Computed values

Formula & Space group & Functional & Bulk modulus B [GPa] \\
\hline
cubic Ba2SrSc & F-43m, cubic & HSE06 & 14 \\